{"formula": "Cu₂SiO₄", "sg": "I4̄2d, #122", "xc": "optB88-vdW+U", "magnetization M [μB/atom]": 0.29}
{"formula": "dipalladium silicide (Pd₂Si)", "sg": "Fm3̄m, #225", "xc": "MACE-MPA-0 (machine-learned potential)", "bulk modulus [GPa]": 137}